DFT results

| crystal | space group | system | method | result |
|---|---|---|---|---|
| Ge3Si11 | R3m, rhombohedral | - | hybrid DFT (HSE06) | calculated minimum vertical band gap 1.897 eV; harmonic average of the effective mass of holes over crystal directions 0.198 mₑ |
| Ga4BAs5 | I-4m2 | +2% uniaxial strain along [100], other dimensions held | DFT (r2SCAN) | calculated minimum vertical band gap 0.630 eV |
| BaMgGeSe4 | P4/nbm | - | RS-DDH | calculated minimum vertical band gap 3.255 eV |
| KAs4O6I | P6/mmm, hexagonal | - | PBEsol+D3(BJ) | calculated minimum vertical band gap 2.902 eV |
| InPO4 | F-43m, cubic | - | rSCAN | calculated minimum vertical band gap 3.977 eV |
| TlCdFBr2 | P21/m, monoclinic | under biaxial strain of -0.5% in the (001) plane | DFT (LDA) | calculated minimum vertical band gap 2.974 eV |
| InAl2PAs2 | I-4m2, tetragonal | - | DFT-PBEsol | calculated minimum vertical band gap 1.167 eV |
| Hf3PtSe8 | P-3m1, trigonal | under biaxial strain of +0.8% in the (0001) plane | HSE06+D3(BJ) | calculated minimum vertical band gap 1.440 eV; E(ε) − E(0) 1.525 meV/atom; avg. in-plane stress (+ = tension) 1.309 GPa |